Relaxed structures from a DFT study of a Si dangling bond (backed by two O and one Si) near the interface of SiO2 on Si0.75Ge0.25(110) strained to Si

They can include metastable forms and reference structures, such as a clean host or a free molecule. Learned potentials proposed many of the starting structures, and made any amorphous part.

A reaction's end (Ge24H6O73Si128, charge -1, net moment 1 μB), relaxed in r2SCAN:
231
Lattice="10.8886 0 0 0 11.5491 0 -0.1192 0.8476 31.2664" pbc="T T T"
Si 1.496 4.094 0.548
Si 1.485 0.32 0.624
Si 7.921 2.155 0.641
Si 7.956 6.071 0.632
Si 1.455 7.897 0.645
Si 2.851 6.033 0.686
Si 2.719 9.879 0.705
Si 2.889 2.202 0.777
Si 6.67 4.128 0.839
Si 6.702 8.03 0.842
Si 8.065 9.93 0.808
Si 6.619 0.208 0.853
Si -0.007 0.295 2.505
Si 9.484 2.194 2.456
Si 0.006 4.111 2.452
Si 9.484 6.018 2.463
Ge 0.004 7.945 2.563
Si 9.527 9.918 2.621
Si 4.017 6.043 2.716
Si 3.978 9.899 2.693
Si 5.337 0.241 2.783
Si 4.034 2.175 2.789
Ge 5.39 4.116 2.813
Ge 5.385 7.989 2.793
Si 1.227 0.263 4.538
Si 8.153 2.185 4.467
Si 1.273 4.154 4.488
Si 8.19 6.038 4.496
Si 6.776 0.283 4.617
Ge 2.6 2.192 4.647
Si 2.655 6.039 4.608
Si 1.284 7.933 4.605
Ge 2.632 9.891 4.634
Ge 8.174 9.895 4.605
Si 6.849 4.122 4.66
Si 6.812 7.937 4.671
Si 10.844 0.238 6.508
Ge 9.462 2.167 6.483
Ge 10.862 4.149 6.497
Si 4.074 6.038 6.502
Si 9.486 6.083 6.464
Si 10.855 7.97 6.546
Si 5.45 0.251 6.562
Ge 4.072 2.207 6.59
Si 5.465 4.142 6.557
Si 5.425 7.965 6.571
Si 4.075 9.894 6.562
Si 9.507 9.884 6.582
Ge 8.116 6.061 8.425
Ge 1.34 0.268 8.469
Si 6.787 0.263 8.489
Si 2.699 2.221 8.533
Si 8.121 2.189 8.472
Si 1.329 4.106 8.476
Si 6.769 4.101 8.49
Ge 2.712 6.049 8.474
Si 1.333 8 8.472
Si 6.743 8.011 8.521
Si 2.735 9.876 8.501
Si 8.144 9.897 8.501
Si 9.492 2.189 10.392
Si -0.012 4.085 10.408
Si 4.08 6.091 10.433
Ge 9.55 6.068 10.399
Si 0.021 8.024 10.433
Si 9.52 9.904 10.409
Si -0.031 11.823 10.438
Ge 5.407 11.817 10.445
Si 4.013 2.203 10.463
Ge 5.414 4.125 10.457
Si 5.429 7.991 10.478
Si 4.036 9.866 10.461
Si 8.139 2.196 12.322
Si 1.322 4.109 12.348
Si 2.684 2.192 12.395
Si 6.787 4.101 12.409
Ge 2.681 6.071 12.356
Ge 8.14 6.061 12.385
Si 1.309 8.025 12.402
Si 6.744 7.997 12.429
Si 2.714 9.9 12.416
Ge 8.165 9.903 12.384
Si 1.351 11.81 12.357
Si 6.779 11.844 12.401
Si 4.067 2.183 14.305
Ge 9.533 2.225 14.254
Si 5.436 4.083 14.331
Si 0.017 4.163 14.296
Ge 4.111 6.077 14.329
Si 9.54 6.073 14.303
Si -0.023 7.992 14.347
Si 5.426 11.834 14.327
Si 5.432 8.046 14.392
Si 4.037 9.932 14.392
Si 9.492 9.877 14.374
Ge 0.027 11.787 14.351
Si 1.466 4.11 16.152
Ge 8.093 6.067 16.199
Si 2.787 2.179 16.264
Ge 8.211 2.201 16.274
Si 6.754 4.103 16.264
Si 2.738 6.045 16.266
Si 8.088 9.92 16.261
Si 6.758 11.834 16.261
Si 1.362 11.86 16.34
Ge 1.318 7.987 16.358
Si 6.703 8.032 16.387
Si 2.724 9.936 16.383
Si 0.2 4.204 18.069
Si 9.531 5.95 18.056
Si 4.121 2.193 18.215
Si 9.677 2.338 18.181
Si 5.454 4.119 18.23
Si 4.045 6 18.202
Si 10.681 7.985 18.248
Si 9.422 9.979 18.166
Si 5.454 11.803 18.218
Si -0.026 11.823 18.263
Si 5.303 7.955 18.359
Si 4.004 9.978 18.39
H 3.202 2.188 19.395
O 8.643 2.762 19.402
O 8.619 5.516 19.371
O 1.055 4.353 19.495
O 6.442 11.747 19.545
O 6.396 4.121 19.597
O 3.126 5.996 19.573
O 8.536 10.109 19.563
O 0.856 11.594 19.644
O 6.12 7.681 19.793
O 3.122 10.26 19.779
Si 7.974 4.14 19.938
Si 1.926 5.352 20.43
Si 0.28 7.928 20.526
Si 7.435 10.868 20.46
Si 1.768 10.65 20.591
O 1.03 6.564 21.018
O 1.052 9.269 21.041
H 9.846 7.944 21.181
Si 6.128 8.197 21.317
O 6.658 9.726 21.31
O 8.265 4.142 21.505
O 8.104 11.894 21.519
O 2.517 4.523 21.676
O 4.649 8.216 21.996
O 1.958 11.46 21.975
O 7.01 7.224 22.291
O 3.117 2.109 22.587
O 4.974 3.988 22.581
Si 3.377 3.7 22.737
Si 7.72 0.835 23.009
O 6.63 2.019 23.015
Si 8.739 4.607 22.954
O 9.204 6.165 23.032
Si 2.109 0.989 23.167
O 9.984 3.718 23.448
Si 8.117 7.283 23.49
Si 6.103 3.42 23.61
Si 4.468 8.338 23.601
O 0.732 1.693 23.658
O 8.441 8.878 23.664
O 9.061 1.267 23.776
O 7.389 4.377 23.844
O 7.035 11.17 23.793
O 3.235 9.297 23.967
H 0.427 9.584 24.138
Si 10.228 2.296 24.185
O 4.131 6.867 24.211
O 5.841 8.923 24.248
O 2.951 4.061 24.267
Si 7.246 9.716 24.419
O 2.71 11.779 24.469
O 0.828 9.93 24.938
O 5.353 3.269 25.048
O 7.814 6.859 25.045
Si 2.413 10.262 24.976
Si 3.907 3.803 25.561
Si 3.609 6.698 25.743
O 10.128 2.542 25.79
O 2.006 6.941 25.83
O 7.603 9.929 25.98
O 10.276 7.138 26.115
O 9.041 4.877 26.326
O 4.02 5.238 26.31
Si 8.798 6.477 26.282
O 3.263 2.687 26.516
O 2.88 10.048 26.513
H 6.659 12.254 26.49
O 4.36 7.851 26.576
Si 0.8 7.054 26.9
Si 9.456 3.445 26.956
Si 6.773 10.89 27.007
O 5.321 10.255 27.21
Si 4.068 9.272 27.294
O 8.129 2.791 27.626
O 8.121 7.042 27.632
O 1.366 1.325 27.785
Si 2.645 2.293 27.945
O 0.879 5.787 27.883
O 1.014 8.327 27.859
O 10.473 3.61 28.206
O 7.484 10.894 28.456
O 9.866 12.04 28.554
O 2.174 3.649 28.7
O 9.687 9.438 28.708
O 3.731 1.492 28.842
Si 0.793 4.488 28.816
O 3.837 8.876 28.848
O 7.375 4.949 28.912
Si 7.447 3.35 28.991
Si 7.413 6.548 28.992
Si 0.366 9.191 29.042
Si 0.542 12.135 28.96
O 5.922 2.838 29.068
O 5.903 7.138 29.075
O 1.119 10.627 29.114
Si 8.94 10.82 29.103
Si 4.793 2.066 29.918
Si 4.753 7.981 29.853
O 8.299 2.909 30.308
O 8.304 6.98 30.287
O 0.668 1.341 30.387
O 0.55 4.878 30.365
O 0.495 8.511 30.5
O 3.773 6.972 30.656
O 8.866 10.906 30.708
O 5.51 0.905 30.78
H 3.54 10.745 30.828
O 3.986 3.054 30.911
O 5.508 8.997 30.854
H 5.583 5.021 30.983

A reaction's end (Ge24H6O73Si128, charge -1, net moment 1 μB), relaxed in r2SCAN:
231
Lattice="10.8886 0 0 0 11.5491 0 -0.1192 0.8476 31.2664" pbc="T T T"
Si 1.522 4.113 0.517
Si 1.507 0.331 0.606
Si 7.952 2.163 0.612
Si 7.99 6.079 0.597
Si 1.479 7.91 0.644
Si 2.914 2.215 0.746
Si 2.879 6.05 0.669
Si 2.744 9.891 0.691
Si 6.649 0.218 0.836
Si 6.704 4.138 0.816
Si 6.737 8.036 0.827
Si 8.094 9.939 0.798
Si 9.513 2.206 2.438
Si 0.04 4.124 2.434
Si 9.514 6.027 2.439
Si 0.025 0.308 2.494
Ge 0.033 7.955 2.558
Si 9.559 9.93 2.61
Si 4.049 6.051 2.698
Si 4.01 9.909 2.677
Si 5.366 0.255 2.766
Si 4.059 2.188 2.764
Ge 5.424 4.126 2.792
Ge 5.417 7.997 2.776
Si 1.26 0.273 4.529
Si 8.182 2.196 4.451
Si 1.304 4.16 4.474
Si 8.222 6.045 4.473
Si 6.802 0.294 4.604
Ge 2.636 2.202 4.629
Si 6.876 4.131 4.643
Si 2.688 6.047 4.589
Si 1.318 7.944 4.595
Ge 2.667 9.903 4.62
Ge 8.203 9.907 4.59
Si 6.844 7.947 4.655
Si 9.515 6.087 6.448
Si -0.016 0.245 6.496
Ge 9.486 2.169 6.467
Si 5.492 4.144 6.544
Ge 0 4.15 6.481
Si 4.099 6.041 6.494
Si -0.006 7.979 6.534
Si 4.103 9.898 6.548
Si 5.479 0.258 6.551
Ge 4.097 2.208 6.576
Si 5.455 7.969 6.556
Si 9.531 9.89 6.566
Ge 8.149 6.059 8.412
Ge 1.364 0.265 8.459
Si 6.811 0.264 8.486
Si 2.722 2.219 8.516
Si 8.148 2.187 8.458
Si 1.354 4.105 8.47
Si 6.796 4.1 8.484
Ge 2.737 6.048 8.464
Si 1.355 7.995 8.462
Si 6.77 8.002 8.511
Si 2.759 9.873 8.487
Si 8.168 9.896 8.485
Si 4.033 2.198 10.449
Si 9.513 2.183 10.385
Si 0.013 4.083 10.406
Si 4.095 6.079 10.423
Ge 9.568 6.061 10.391
Si 0.047 8.017 10.422
Si 9.534 9.893 10.401
Si -0.011 11.814 10.429
Ge 5.429 11.811 10.449
Ge 5.439 4.121 10.452
Si 5.446 7.982 10.461
Si 4.054 9.86 10.457
Si 8.154 2.185 12.314
Si 2.707 2.183 12.38
Si 1.347 4.101 12.352
Si 6.807 4.09 12.409
Ge 2.707 6.064 12.354
Ge 8.155 6.052 12.375
Si 1.327 8.014 12.405
Si 6.759 7.983 12.417
Si 2.737 9.89 12.41
Ge 8.181 9.887 12.373
Si 1.371 11.797 12.351
Si 6.797 11.828 12.416
Ge 9.549 2.213 14.239
Si 4.09 2.171 14.289
Si 5.46 4.074 14.339
Si 0.012 4.165 14.287
Si 9.565 6.091 14.283
Si 9.526 9.821 14.341
Ge 0.02 11.759 14.329
Ge 4.11 6.05 14.354
Si 0.063 7.968 14.391
Si 5.445 8.017 14.379
Si 4.057 9.907 14.39
Si 5.451 11.813 14.358
Si 2.714 2.176 16.176
Si 1.437 4.136 16.158
Ge 8.141 6.073 16.192
Si 8.138 9.883 16.234
Ge 8.244 2.195 16.267
Si 6.786 4.099 16.282
Si 2.684 6.101 16.251
Si 2.67 9.809 16.324
Si 1.398 11.79 16.283
Si 6.813 11.819 16.299
Si 6.724 8.013 16.369
Ge 1.128 7.948 16.572
Si 4.023 2.18 18.101
Si 0.184 4.206 18.111
Si 9.708 2.265 18.185
Si 5.414 4.044 18.217
Si 9.445 5.889 18.162
Si 4.042 5.971 18.167
Si 9.356 10.04 18.222
Si 0.049 11.761 18.22
Si 5.385 11.836 18.19
Si 5.279 7.94 18.318
Si 4.009 9.967 18.287
O 8.371 5.21 19.227
Si 9.737 7.952 19.181
H 3.125 2.167 19.297
O 8.615 2.522 19.408
O 8.317 10.653 19.351
O 1.063 4.347 19.518
O 6.271 3.792 19.627
O 3.141 5.981 19.554
O 0.911 11.553 19.616
O 3.224 10.315 19.721
O 6.079 11.883 19.697
O 6.016 7.684 19.792
Si 7.859 3.863 19.925
H 8.436 7.916 19.924
Si 1.964 5.337 20.435
Si 1.873 10.648 20.549
Si 7.248 11.066 20.452
Si 0.272 7.933 21.03
O 1.274 9.211 20.971
O 1.106 6.533 21.094
O 6.691 9.758 21.242
Si 6.107 8.25 21.289
O 8.216 3.982 21.485
O 7.937 12.034 21.544
O 2.568 4.477 21.654
O 2.016 11.464 21.941
O 4.644 8.301 22.008
O 6.974 7.26 22.264
O 3.161 2.099 22.63
O 4.993 4.006 22.633
Si 3.401 3.693 22.754
Si 8.721 4.563 22.884
O 9.164 6.134 22.883
Si 7.672 0.86 23.081
Si 2.121 0.981 23.148
O 6.558 2.003 23.216
O 9.989 3.723 23.411
Si 8.123 7.269 23.416
O 0.728 1.688 23.597
Si 4.483 8.359 23.613
O 8.461 8.858 23.637
Si 6.097 3.461 23.693
O 9.053 1.28 23.782
O 7.411 4.39 23.839
O 7.062 11.139 23.832
O 3.248 9.305 24.01
Si 10.239 2.302 24.15
O 4.14 6.881 24.211
H 0.427 9.47 24.2
O 2.946 4.08 24.274
O 5.862 8.908 24.272
Si 7.279 9.678 24.428
O 2.671 11.779 24.478
O 7.86 6.832 24.979
O 0.816 9.916 24.956
Si 2.396 10.266 24.994
O 5.362 3.395 25.141
Si 3.876 3.857 25.59
Si 3.592 6.743 25.735
O 10.171 2.559 25.76
O 1.993 7.014 25.794
O 7.64 9.874 25.995
O 10.28 7.165 26.112
Si 8.811 6.479 26.243
O 9.076 4.885 26.31
O 3.938 5.287 26.35
O 3.247 2.712 26.522
O 2.867 10.082 26.538
H 6.757 12.235 26.465
O 4.353 7.886 26.574
Si 9.489 3.451 26.928
Si 0.807 7.07 26.886
Si 6.811 10.871 26.988
O 5.329 10.296 27.165
Si 4.077 9.312 27.285
O 8.158 2.798 27.598
O 8.107 7.039 27.584
O 1.375 1.322 27.79
O 0.917 5.771 27.829
Si 2.65 2.295 27.95
O 1.028 8.311 27.885
O 10.493 3.614 28.193
O 7.487 10.867 28.458
O 9.871 12.031 28.538
O 2.183 3.641 28.727
O 9.697 9.427 28.707
O 3.747 1.492 28.835
Si 0.812 4.498 28.795
O 3.873 8.922 28.846
O 7.382 4.952 28.892
O 5.951 2.828 29.044
Si 7.472 3.354 28.959
Si 7.423 6.553 28.957
Si 0.543 12.132 28.957
O 5.918 7.152 29.058
Si 0.374 9.188 29.051
O 1.121 10.626 29.123
Si 8.949 10.811 29.093
Si 4.779 8.007 29.836
Si 4.821 2.066 29.899
O 8.323 6.985 30.249
O 8.326 2.919 30.281
O 0.566 4.918 30.34
O 0.661 1.341 30.385
O 0.496 8.52 30.516
O 3.795 6.999 30.638
O 8.893 10.912 30.699
O 5.536 0.907 30.768
O 5.542 9.011 30.845
H 3.567 10.753 30.816
O 4.025 3.062 30.896
H 5.61 5.033 30.966

A reaction's end (Ge24H6O73Si128, charge -1, net moment 1 μB), relaxed in HSE06:
231
Lattice="10.8886 0 0 0 11.5491 0 -0.1192 0.8476 31.2664" pbc="T T T"
Si 1.498 4.083 0.563
Si 7.95 6.065 0.647
Si 1.486 0.309 0.651
Si 7.919 2.154 0.661
Si 2.849 6.027 0.691
Si 1.452 7.89 0.673
Si 2.716 9.868 0.737
Si 2.889 2.191 0.797
Si 8.051 9.926 0.82
Si 6.614 0.209 0.87
Si 6.666 4.124 0.859
Si 6.694 8.022 0.858
Si 10.875 0.289 2.521
Si 9.481 2.189 2.472
Si 0.002 4.105 2.464
Si 9.478 6.008 2.476
Ge -0.004 7.935 2.585
Si 9.522 9.912 2.627
Si 4.01 6.033 2.725
Si 3.975 9.892 2.719
Si 5.333 0.233 2.8
Si 4.034 2.166 2.805
Ge 5.387 4.109 2.832
Ge 5.378 7.979 2.81
Si 1.22 0.254 4.549
Si 8.148 2.178 4.475
Si 1.269 4.149 4.493
Si 8.188 6.03 4.504
Si 6.774 0.277 4.627
Si 2.651 6.032 4.615
Si 1.282 7.925 4.62
Ge 8.171 9.889 4.613
Ge 2.593 2.184 4.657
Si 6.85 4.116 4.674
Si 6.812 7.929 4.683
Ge 2.627 9.885 4.656
Si 10.84 0.231 6.516
Ge 9.459 2.161 6.486
Ge 10.859 4.144 6.502
Si 4.075 6.036 6.503
Si 9.485 6.08 6.467
Si 5.452 0.247 6.57
Ge 4.073 2.204 6.596
Si 5.465 4.14 6.565
Si 5.424 7.961 6.58
Si 10.852 7.966 6.557
Si 4.079 9.892 6.573
Si 9.506 9.879 6.588
Ge 8.114 6.061 8.424
Ge 1.344 0.268 8.47
Si 6.791 0.263 8.49
Si 2.7 2.223 8.536
Si 8.12 2.188 8.474
Si 1.332 4.106 8.476
Si 6.771 4.099 8.491
Ge 2.713 6.05 8.472
Si 1.336 8.001 8.473
Si 6.743 8.013 8.524
Si 2.737 9.873 8.506
Si 8.144 9.896 8.503
Si 9.497 2.195 10.385
Si -0.008 4.088 10.404
Si 4.086 6.098 10.426
Ge 9.558 6.073 10.39
Si 0.025 8.031 10.429
Si 9.525 9.909 10.404
Si -0.029 11.828 10.436
Ge 5.409 11.819 10.444
Si 4.016 2.207 10.46
Ge 5.417 4.129 10.456
Si 5.433 7.995 10.478
Si 4.042 9.867 10.461
Si 8.144 2.205 12.31
Si 1.329 4.116 12.338
Ge 2.686 6.08 12.347
Si 1.359 11.817 12.345
Si 2.687 2.199 12.388
Si 6.794 4.109 12.4
Ge 8.146 6.068 12.376
Si 1.315 8.037 12.394
Si 6.75 8.007 12.424
Si 2.719 9.909 12.409
Ge 8.172 9.911 12.377
Si 6.787 11.853 12.394
Ge 9.544 2.236 14.235
Si 4.075 2.192 14.288
Si 5.441 4.091 14.315
Si 0.027 4.175 14.284
Ge 4.122 6.089 14.318
Si 9.551 6.084 14.291
Si -0.015 8.001 14.338
Ge 0.034 11.796 14.336
Si 5.433 11.846 14.314
Si 5.441 8.059 14.386
Si 4.048 9.943 14.377
Si 9.5 9.884 14.365
Si 1.48 4.12 16.134
Si 2.799 2.188 16.243
Si 6.764 4.111 16.238
Ge 8.096 6.079 16.18
Si 8.094 9.93 16.25
Si 6.771 11.845 16.241
Ge 8.222 2.212 16.254
Si 2.747 6.056 16.254
Ge 1.322 7.996 16.346
Si 1.374 11.871 16.319
Si 6.706 8.044 16.38
Si 2.729 9.946 16.361
Si 0.211 4.215 18.048
Si 9.536 5.955 18.035
Si 4.138 2.2 18.187
Si 9.692 2.348 18.157
Si 5.471 4.122 18.201
Si 4.057 5.998 18.187
Si 10.674 7.994 18.23
Si 9.427 9.995 18.155
Si -0.012 11.834 18.239
Si 5.467 11.811 18.194
Si 5.297 7.963 18.352
Si 4.011 9.994 18.363
O 8.632 5.514 19.349
H 3.222 2.198 19.366
O 8.668 2.767 19.383
O 1.06 4.361 19.472
O 6.439 11.74 19.527
O 6.416 4.115 19.56
O 3.148 5.967 19.56
O 8.548 10.139 19.552
O 0.87 11.613 19.615
O 3.138 10.3 19.746
O 6.096 7.693 19.794
Si 7.989 4.139 19.913
Si 1.933 5.351 20.411
Si 7.436 10.876 20.449
Si 0.299 7.941 20.503
Si 1.782 10.67 20.561
O 1.052 6.577 20.982
O 1.088 9.275 20.976
H 9.877 7.959 21.178
Si 6.121 8.207 21.317
O 6.671 9.726 21.293
O 8.266 4.141 21.482
O 8.08 11.908 21.514
O 2.497 4.526 21.671
O 1.959 11.472 21.946
O 4.647 8.239 22.003
O 6.995 7.232 22.294
O 3.074 2.112 22.585
O 4.943 3.973 22.572
Si 3.346 3.696 22.732
Si 8.715 4.603 22.936
Si 7.695 0.833 23.006
O 6.602 2.011 23.02
O 9.181 6.16 23.018
Si 2.07 0.984 23.152
O 9.948 3.713 23.452
Si 8.102 7.277 23.491
O 0.693 1.687 23.638
Si 6.075 3.416 23.598
Si 4.459 8.349 23.606
O 8.428 8.867 23.67
O 9.023 1.27 23.786
O 7.356 4.382 23.81
O 7.015 11.159 23.778
O 3.232 9.307 23.979
Si 10.198 2.29 24.182
O 4.102 6.882 24.211
O 2.932 4.062 24.263
O 5.837 8.914 24.255
Si 7.237 9.713 24.413
O 2.675 11.79 24.463
H 0.409 9.188 24.801
O 0.806 10.057 24.833
O 5.334 3.278 25.041
Si 2.4 10.276 24.971
O 7.832 6.851 25.052
Si 3.888 3.805 25.553
Si 3.598 6.706 25.743
O 10.111 2.541 25.787
O 1.996 6.96 25.858
O 7.602 9.939 25.968
O 10.285 7.144 26.141
O 9.055 4.88 26.343
O 3.998 5.241 26.298
Si 8.802 6.474 26.296
O 3.25 2.695 26.517
O 2.886 10.033 26.502
H 6.659 12.261 26.485
O 4.362 7.845 26.578
Si 0.802 7.038 26.944
Si 9.458 3.442 26.963
Si 6.776 10.896 26.997
O 5.324 10.259 27.198
Si 4.079 9.271 27.287
O 8.135 2.8 27.649
O 8.124 7.033 27.645
O 1.383 1.31 27.815
O 0.887 5.773 27.912
O 1.002 8.316 27.892
Si 2.654 2.289 27.951
O 10.485 3.601 28.204
O 7.497 10.896 28.438
O 9.88 12.032 28.578
O 2.179 3.639 28.709
O 9.689 9.438 28.732
O 3.756 1.503 28.835
Si 0.798 4.467 28.834
O 3.858 8.877 28.843
O 7.377 4.95 28.93
Si 7.456 3.356 29.015
Si 7.414 6.546 29.008
Si 0.553 12.123 28.986
O 5.934 2.844 29.1
O 5.905 7.133 29.087
Si 0.362 9.188 29.075
O 1.122 10.615 29.137
Si 8.938 10.821 29.112
Si 4.798 2.07 29.933
Si 4.755 7.979 29.859
O 8.304 2.921 30.333
O 8.297 6.975 30.305
O 0.677 1.321 30.414
O 0.556 4.852 30.381
O 0.488 8.515 30.53
O 3.762 6.981 30.658
O 8.833 10.904 30.711
O 5.506 0.909 30.799
O 3.975 3.044 30.923
O 5.507 8.985 30.867
H 3.542 10.734 30.864
H 5.576 5.012 31.005

A reaction's end (Ge24H6O73Si128, charge -1, net moment 1 μB), relaxed in HSE06:
231
Lattice="10.8886 0 0 0 11.5491 0 -0.1192 0.8476 31.2664" pbc="T T T"
Si 1.52 4.107 0.53
Si 1.511 0.328 0.632
Si 7.949 2.167 0.636
Si 7.982 6.08 0.609
Si 2.874 6.048 0.675
Si 1.477 7.909 0.657
Si 2.742 9.888 0.716
Si 2.913 2.214 0.766
Si 6.699 4.14 0.834
Si 6.729 8.034 0.838
Si 8.079 9.942 0.806
Si 6.641 0.225 0.854
Si 0.034 4.125 2.442
Si 9.507 6.025 2.446
Si 0.018 0.308 2.507
Si 9.51 2.207 2.453
Ge 0.025 7.954 2.567
Si 9.553 9.931 2.612
Si 4.042 6.05 2.705
Si 4.007 9.91 2.696
Si 5.36 0.255 2.782
Si 4.059 2.188 2.779
Ge 5.421 4.128 2.809
Ge 5.41 7.996 2.789
Si 1.252 0.272 4.537
Si 8.177 2.196 4.458
Si 1.298 4.164 4.476
Si 8.219 6.044 4.478
Si 6.799 0.294 4.613
Ge 2.627 2.203 4.637
Si 2.683 6.048 4.595
Si 1.314 7.943 4.603
Ge 2.661 9.903 4.634
Ge 8.199 9.907 4.593
Si 6.876 4.132 4.656
Si 6.842 7.944 4.664
Si 9.513 6.09 6.448
Si -0.022 0.242 6.501
Ge 9.482 2.168 6.471
Si 5.49 4.146 6.549
Ge -0.004 4.151 6.484
Si 4.098 6.041 6.493
Si -0.01 7.98 6.537
Si 5.478 0.257 6.557
Ge 4.095 2.208 6.579
Si 5.452 7.969 6.56
Si 4.103 9.898 6.556
Si 9.528 9.888 6.569
Ge 8.144 6.06 8.409
Ge 1.363 0.263 8.459
Si 6.81 0.263 8.487
Si 2.719 2.219 8.517
Si 8.143 2.187 8.46
Si 1.352 4.104 8.471
Si 6.793 4.099 8.484
Ge 2.734 6.049 8.462
Si 1.354 7.996 8.459
Si 6.766 8.004 8.512
Si 2.758 9.871 8.488
Si 8.164 9.896 8.484
Si 4.028 2.197 10.447
Si 9.51 2.182 10.381
Si 0.011 4.08 10.402
Ge 5.435 4.12 10.449
Si 4.094 6.081 10.419
Ge 9.569 6.061 10.383
Si 0.045 8.02 10.416
Si 9.532 9.894 10.396
Si -0.015 11.814 10.426
Ge 5.425 11.81 10.446
Si 5.444 7.982 10.46
Si 4.052 9.858 10.456
Si 8.151 2.185 12.306
Si 1.345 4.1 12.344
Ge 2.702 6.066 12.347
Si 1.369 11.794 12.342
Si 2.701 2.181 12.373
Si 6.805 4.088 12.401
Ge 8.153 6.051 12.364
Si 1.325 8.018 12.394
Si 6.757 7.984 12.413
Si 2.735 9.89 12.404
Ge 8.178 9.887 12.367
Si 6.795 11.829 12.41
Ge 9.551 2.212 14.228
Si 4.088 2.169 14.274
Si 5.456 4.071 14.323
Si 0.013 4.166 14.278
Ge 4.11 6.052 14.343
Si 9.567 6.093 14.266
Si 9.524 9.817 14.334
Ge 0.019 11.756 14.319
Si 5.445 11.811 14.345
Si 0.063 7.968 14.376
Si 5.444 8.021 14.372
Si 4.053 9.906 14.381
Si 1.447 4.135 16.14
Si 2.72 2.174 16.162
Si 2.684 6.103 16.24
Ge 8.136 6.078 16.168
Si 8.131 9.885 16.223
Ge 8.239 2.193 16.251
Si 6.789 4.1 16.255
Si 2.665 9.804 16.309
Si 1.403 11.79 16.268
Si 6.806 11.816 16.281
Si 6.718 8.017 16.364
Ge 1.115 7.944 16.562
Si 4.037 2.18 18.08
Si 0.191 4.207 18.088
Si 9.455 5.889 18.124
Si 9.711 2.272 18.163
Si 5.426 4.044 18.185
Si 4.047 5.962 18.152
Si 9.36 10.046 18.202
Si 0.049 11.77 18.196
Si 5.382 11.824 18.172
Si 5.269 7.939 18.314
Si 3.993 9.964 18.276
Si 9.739 7.951 19.135
O 8.39 5.213 19.195
H 3.139 2.18 19.272
O 8.634 2.534 19.394
O 8.348 10.652 19.355
O 1.058 4.351 19.499
O 3.159 5.942 19.542
O 6.289 3.8 19.588
O 0.904 11.572 19.592
O 3.196 10.309 19.701
O 6.093 11.859 19.668
O 6.006 7.692 19.786
Si 7.872 3.874 19.896
H 8.435 7.91 19.87
Si 1.961 5.335 20.415
Si 7.26 11.059 20.437
Si 1.848 10.654 20.528
O 1.228 9.23 20.947
O 1.117 6.552 21.044
Si 0.255 7.932 20.995
O 6.705 9.753 21.224
Si 6.115 8.252 21.283
O 8.215 4.001 21.456
O 7.926 12.034 21.535
O 2.535 4.487 21.656
O 1.984 11.463 21.925
O 4.66 8.307 22.013
O 6.986 7.267 22.257
O 3.105 2.101 22.607
O 4.959 3.98 22.614
Si 3.366 3.687 22.744
Si 8.697 4.561 22.868
O 9.155 6.125 22.886
Si 7.651 0.848 23.071
Si 2.081 0.977 23.132
O 6.544 1.995 23.203
O 9.945 3.702 23.408
Si 8.124 7.266 23.418
O 0.687 1.671 23.591
Si 4.492 8.363 23.615
O 8.466 8.853 23.64
Si 6.071 3.45 23.669
O 9.023 1.26 23.793
O 7.372 4.395 23.799
O 7.038 11.122 23.808
O 3.277 9.331 24.008
Si 10.204 2.288 24.151
O 4.117 6.893 24.208
H 0.438 9.511 24.186
O 2.93 4.068 24.269
O 5.878 8.883 24.28
Si 7.282 9.674 24.422
O 2.644 11.783 24.459
O 7.869 6.829 24.981
O 0.841 9.883 24.971
Si 2.41 10.272 24.993
O 5.346 3.384 25.119
Si 3.867 3.851 25.577
Si 3.58 6.741 25.732
O 10.142 2.554 25.759
O 1.984 7 25.812
O 7.653 9.896 25.979
O 10.276 7.143 26.139
O 9.052 4.876 26.316
O 3.94 5.283 26.327
Si 8.803 6.47 26.254
O 3.244 2.716 26.523
O 2.896 10.096 26.531
H 6.732 12.239 26.452
O 4.341 7.878 26.574
Si 9.482 3.45 26.935
Si 0.803 7.072 26.906
Si 6.818 10.877 26.978
O 5.353 10.27 27.17
Si 4.09 9.307 27.284
O 8.166 2.799 27.631
O 8.094 7.029 27.592
O 1.391 1.323 27.816
O 0.925 5.795 27.872
O 1.019 8.326 27.887
Si 2.659 2.304 27.955
O 10.506 3.629 28.177
O 7.509 10.889 28.436
O 9.89 12.036 28.564
O 2.188 3.651 28.723
O 9.702 9.438 28.731
O 3.764 1.515 28.836
Si 0.817 4.502 28.804
O 3.885 8.918 28.844
O 7.387 4.953 28.917
Si 7.482 3.358 28.99
Si 7.419 6.55 28.971
Si 0.56 12.132 28.98
O 5.964 2.837 29.08
O 5.914 7.141 29.073
Si 0.377 9.195 29.064
O 1.131 10.626 29.141
Si 8.953 10.823 29.101
Si 4.778 8.002 29.843
Si 4.822 2.079 29.917
O 8.331 2.931 30.313
O 8.313 6.986 30.264
O 0.677 1.331 30.41
O 0.57 4.895 30.354
O 0.507 8.526 30.525
O 3.786 7.006 30.647
O 8.86 10.921 30.702
O 5.526 0.92 30.792
H 3.568 10.752 30.844
O 4.014 3.064 30.91
O 5.54 9.001 30.854
H 5.603 5.029 30.987
